ordered In0.25Ga0.75P0.5As0.5(010) surface (Cm), slab thickness = 4.0 Å
functional: r²SCAN
surface energy per unit area: 0.59 J m-2

Mg4RhAg (P4/mmm), Cu_Ag center, sublattice concentration 1/4
functional: r²SCAN
a-axis length: 3.232 Å
lattice parameter c: 10.17 Å
doped-site bond distance d_avg, averaged over the 8 nearest neighbours: 2.759 Å
change in average atomic volume: -1.151 %

LuH2O2Cl (P21/m), neutral O vacancy (site 1 of 2), 24-atom cell, from the pure elements
functional: MACE-MPA-0 (machine-learned potential)
defect formation energy: 4.40 eV

silver thioaluminate (AgAlS2) (P3m1), Nb_Ag center, sublattice concentration 1/9
functional: r²SCAN
substitution energy: 1.71 eV

Nb2SiSTe (P3m1)
functional: HSEsol
electronic density of states near the Fermi level (within about 0.4 eV): 0.266 states/eV per atom

Co5Ge3(10-11) surface (P63/mcm), slab thickness = 5.6 Å
functional: r²SCAN
magnetic moment per atom: 0.96 μB/atom

tetragonal silicon(IV) sulfide
functional: OFR2
median energy of optical excitations: 6.382 eV

ordered YPt2In0.5Ga1.5 (P-4m2), Y_Ga (q = 0) center (8-fold site), 30 atoms/cell
functional: MS-PBEl
electronic density of states near the Fermi level (within about 0.4 eV): 0.494 states/eV per atom

SmAu2Si2 (I4/mmm), Ca substituting for Sm, 1 in 5
functional: GGA-PBEsol
substitution energy: 0.50 eV

ordered GaP0.125As0.5Sb0.375 (Cm), Sb_Ga (q = 0) center (site 5 of 8), 32 atoms/cell
functional: r²SCAN+D3(BJ)-ATM
calculated HOMO-LUMO gap: 0.000 eV

Nb4Mo8Ir3Rh (Cm)
functional: HSE
remark: doubtful: it includes the strain energy of another functional's geometry
mixing energy relative to NbMo2Ir and NbMo2Rh in the Ama2 structure: -0.777 meV per atom

CaAuBiSe3 (P21/m), (010) surface, 8.1 Å film
functional: HSE
IP: 5.47 eV